HISS predicts that an As dangling bond (backed by two Ga and one In) with O in place of the As near the interface of Al2O3 on In0.5Ga0.5As(110) (0.6 Å below interface 1 on the In0.5Ga0.5As side, top Al2O3/In0.5Ga0.5As(110) interface) (remark: one site in one model; the defect moves or rebonds away from this site; not checked against measurements) has a passivation reaction energy (negative if exothermic) exchanging atoms with O2 molecules and grey As (Fermi level at mid-gap of In0.5Ga0.5As) of -1.47 eV.